Task: estimate the r2SCAN result for tetragonal P42/nmc ZrO₂ with Al substituting 12.5% of the cation sites and charge-compensating vacancies on 3.12% of the O sites (in-plane cell vectors of the polar phase's (001) plane scaled by +2% biaxial strain, own orientation of lowest energy, one special quasi-random Zr₂₈Al₄O₆₂ cell) (remark: the same calculation in r2SCAN+rVV10 missed its lab check; the tetragonal cell is distorted, and is tetragonal only on average).
Answer: energy with respect to the monoclinic-phase film 29.5 meV per formula unit